{"compound": "K2YSbS4", "space_group": "P2/m", "system": "neutral Y-on-K antisite (site 1 of 2), 32-atom cell", "method": "optPBE-vdW", "remark": "doubtful: the moment doesn't fit the electron count, so bands are partly filled on this k-mesh", "net spin moment of the cell [μB]": 0.664, "largest spin moment on one atom [μB]": 0.164}